formula  symmetry  case  functional  remark  result
H-transfer step from adsorbed CH3CCH to the Mo(321) surface, CH3CCH* → CH2CCH* + H*  -  -  RPBE//rev-vdW-DF2  not checked against measurements  reaction energy with each species adsorbed separately 0.03 eV
a-In-Zn-O (cation ratio In:Zn = 2:1)  -  In atom (with a share of the trapped electrons; neighbours O at 2.21, 2.22, 2.25 and 2.36 Å; nearest metal Zn at 2.72 Å; 1.84 Å from the defect) at an O vacancy holding one H (charge -1; as H on metal; the missing O was bonded to 3 In and 1 Zn; nearest metals Zn at 1.8 Å, In at 1.8 Å, In at 2.2 Å, Zn at 2.9 Å and In at 3.2 Å)  r2SCAN  a learned potential made the glass; it may ionize in a larger cell; metals trap two of the electrons, and in HSE06 such forms are almost never as stable as charge +1  change in s-orbital occupation in the atomic sphere relative to the same atom in the defect-free structure 0.15
gaseous [Sr(OiPr)2]2  -  -  PBE0-D3(BJ)  -  min. d(Sr-O) (central atom–ligand) 2.187 Å; longest strontium-oxygen distance from centre to ligand 2.517 Å; IAO atomic charge at the Sr center 1.83 e; net atomic charge of the central strontium atom by Bader partitioning 1.64 e; M···M distance (M = central atom) 3.257 Å
formation of cyclo[C(CHC)CHCHCHCHCH]* and H* from cyclo[C(CHCH)CHCHCHCHCH]* on the Ru(10-15) facet  -  -  harmonic transition-state theory on rev-vdW-DF2  this method missed its lab check on barriers  log10 of the forward rate constant in s⁻¹ at 200 °C 10.7; log10 of the forward rate constant in s⁻¹ at 300 °C 11.3; log10 of the forward rate constant in s⁻¹ at 400 °C 11.7; log10 of the reverse rate coefficient in s⁻¹ per surface site at 300 °C, for unit coverages of the reacting species 5.6
Si(100)-(2×1), with one Cl on each dimer atom, after replacing 3.4 Cl per nm² by F  -  1.18 nm² cell  r²SCAN+rVV10  from a provisional projection  ICOHP(F-Si), mean for added F bonded to 1 Si -8.16 eV; ICOBI-derived mean bond order of F–Si bonds formed by added F having 1 Si in the first coordination shell 0.67
Al-doped monoclinic Hf0.5Zr0.5O2 (P21/c) with Al on 6.25% of cation sites and charge-compensating vacancies on 1.56% of O sites  -  epitaxially strained to the (111) plane of the polar phase at -2% biaxial strain, in its own lowest-energy orientation, single Hf15Zr15Al2O63 SQS  r²SCAN+rVV10  not checked against measurements; the monoclinic phase is strongly distorted  shortest edge length of the pseudo-cubic unit cell 5.024 Å; pseudocubic lattice parameter bpc, with apc ≤ bpc ≤ cpc 5.146 Å; longest pseudocubic lattice constant 5.316 Å
clean (111) surface of iridium  -  Hf atom (bonded to 3 N and 5 C) of intact adsorbed HfCp(NMe2)3, surface coverage 0.98 nm⁻²  RPBE ΔSCF on r²SCAN+rVV10 geometries  not checked against measurements; less sure for a transition metal in a compound  core-level Hf 4f7/2 binding-energy shift (relative to Hf bonded to 3 N and 5 C in gaseous HfCp(NMe2)3, after adding the adsorbate-free surface's work function) 0.95 eV
an isolated pair of neutral Zr and Tc atoms  -  lowest electronic state found, head-on collision, by centre-of-mass energy  scalar-relativistic r²SCAN  not checked against measurements  apsis of the collision at 1000 eV 0.665 Å; apsis of the collision at 3000 eV 0.4727 Å
fragmentation of gaseous In(NCO) into In⁻ and NCO upon electron attachment  -  -  ωB97M-V//ωB97X-D3(BJ)  not checked against measurements; an atom's spin-orbit lowering may be too small  0 K thermochemical threshold energy 3.89 eV
monoclinic zirconium dioxide  No. 14  K_Zr center  r2SCAN  -  minimum K–O interatomic distance in charge state +1 2.33 Å; K off-site displacement, q = +1 0.94 Å; minimum K–O interatomic distance in charge state 0 2.31 Å; K off-site displacement, q = 0 0.20 Å; minimum K–O interatomic distance in charge state -2 2.33 Å; K off-site displacement, q = -2 0.19 Å
an isolated pair of neutral Tc and Ir atoms  -  lowest electronic state found, head-on collision, by centre-of-mass energy  scalar-relativistic Hartree-Fock  not checked against measurements; lacks spin-orbit coupling, which matters here  apsis of the collision at 3 eV 1.988 Å; apsis of the collision at 10 eV 1.678 Å; apsis of the collision at 30 eV 1.424 Å; apsis of the collision at 100 eV 1.178 Å
unimolecular decomposition SnH2Br2⁻ → H + SnHBr2⁻ in vacuum  -  -  ωB97M-V//ωB97X-D3(BJ)  not checked against measurements  reaction energy for dissociation at 0 K 1.26 eV
W_Cu in Cu(110) (site depth 1.2 Å)  -  -  RPBE on rescaled rev-vdW-DF2 geometries  the same calculation in rev-vdW-DF2 missed its lab check on pure metals  energy to replace one copper atom with tungsten using the elemental solids as reservoirs 2.14 eV; impurity segregation energy, E(this site) − E(same site type 3.7 Å deep) 0.06 eV
amorphous indium gallium zinc oxide (In:Ga:Zn = 1:1:2 in atomic ratio) with interstitial fluorine  -  site where it relaxes to a fluoride ion in the -1 charge state, F coordinated to two Zn (2.03, 2.14 Å) and one In (2.20 Å), Fermi level at the CBM, referenced to ½F2  HSE06  a learned potential made the glass; not checked against measurements; one site in one model  E^f (q = -1) -3.79 eV
the reaction 1/2 Co2(CO)8(g) + 6 SiH2Cl2(g) → CoSi2(s) + 4 SiHCl3(g) + 4 CO(g) + 4 H2(g)  -  -  r²SCAN+rVV10//rev-vdW-DF2  this method missed its lab check, putting depositions too far uphill  ΔE_elec of reaction 1.40 eV; Gibbs reaction energy at 200 °C, all gases at 1 bar each -2.06 eV; Gibbs reaction energy at 300 °C, all gases at 1 bar each -2.70 eV; Gibbs reaction energy at 400 °C, all gases at 1 bar each -3.34 eV
cassiterite (tin dioxide)  -  W_Sn center, net spin moment: 0 μB for charge +2, 1 μB for charge +1  HSE06  such values missed their lab check  Franck–Condon shift dFC in charge state +2, from the geometry of charge state +1 0.88 eV; Huang–Rhys factor in charge state +2, starting from the geometry of charge state +1 19; energy of the effective phonon mode at charge +2, 1D configuration coordinate for the +2/+1 transition 37 meV; Franck–Condon shift dFC in charge state +1, from the geometry of charge state +2 0.86 eV; Huang–Rhys factor in charge state +1, starting from the geometry of charge state +2 19; energy of the effective phonon mode at charge +1, 1D configuration coordinate for the +2/+1 transition 37 meV